low-density a-InGaZnO₄ (ρ = 4.75 g/cm³), O atom (of a hydroxyl; neighbours Ga at 2.05 Å (which has 5 O), Zn at 2.15 Å (4 O), In at 2.33 Å (5 O); H at 0.972 Å; 0.97 Å from the defect) at interstitial H (charge +1; as a hydroxyl; nearest metals Ga at 2.4 Å, Zn at 2.6 Å, In at 2.7 Å, Ga at 3.2 Å and Zn at 3.3 Å), 1 eV smearing, energy calibration from the experimental ZnO peak position | r²SCAN with half a core hole (remark: such values missed their lab check; a learned potential made the glass; includes a lasting rearrangement of the glass) | E_onset (O K-edge, σ = 0.25 Mb): 533.61 eV | centre of gravity of the oxygen K-edge X-ray absorption spectrum over 528–548 eV: 539.83 eV | photon energy of the 1st of 3 absorption maxima at the oxygen K edge: 537.0 eV | O K-edge NEXAFS peak energy (2nd peak out of 3): 539.0 eV | energy position of peak 3 of 3 in the O K-edge absorption spectrum: 544.1 eV